Task: estimate the r2SCAN result for the Ba2LaNb5O15(1 0 0) surface (P4/mbm).
Answer: surface formation energy 1.01 J m⁻²

Q: What does r2SCAN give for VCuSi2 (C2)?
A: The largest local moment is 0.80 Bohr magnetons, the μ_0M_s is 0.00 T, the spin polarization ratio at the Fermi energy (absolute value) is 0.00 % and the E(lowest non-FM order) − E(FM) is -6 meV per magnetic atom.